Calculated properties

When In2GaAlO6 [P-6m2] is calculated with WC (remark: without LO-TO splitting), the highest Γ-point phonon frequency is 725 cm⁻¹.